* CuAgAsO4 (space group I-4), +4.5% shear strain between [100] and [001]: PBEsol magnetic moment 0.13 μB/atom
* anatase (TiO2), +3% shear strain between [100] and [001]: mBJ theoretical minimum direct band gap 3.523 eV [experiment: unstrained TiO2 (anatase, I41/amd): smallest direct gap = 3.5 eV]